DFT results

Formula, System, Method, Remark, Segregation energy from a substitutional site in bulk Al3Sc (negative if bound) (most stable site) [eV]
Sc substituting for Al at the Σ3 (112)[1-10] symmetric tilt grain boundary in L1_2 Al3Sc, 1.64 nm² per antisite atom, PBEsol, not checked against measurements, -1.70